| Crystal | Case | Method | Formation energy [eV] |
|---|---|---|---|
| ilmenite-type ZnSnO3 | neutral point defect V_Zn, 40-atom cell, chemical potentials of the pure elements | SevenNet-l3i5 (machine-learned potential) | 5.13 |